Computed values

formula & space group & method & remark & energy of mixing from HfPdCu and HfAgCu in the P4/mmm structure [meV/atom] \\
\hline
tetragonal intermetallic Hf4Ag3PdCu4 & No. 107 & optB86b-vdW & doubtful: it includes the strain energy of another functional's geometry & -6.851 \\